When the band of the umbrella of CH3 bonded to O (3 modes per cell) at the reacting site before the step O-Hf(OMe)3* → O-HfH(OMe)2* + H2C=O (earlier: Hf(OMe)4 monomer binds at O-H and loses OMe as MeOH) on α-cristobalite SiO2(101) surface with 4.9 single silanol groups per nm² (cell area 1.6 nm²) is calculated with rev-vdW-DF2 (remark: such values missed their lab check in r2SCAN+rVV10), the intensity-weighted ⟨ν̃_harm⟩ is 1427 1/cm.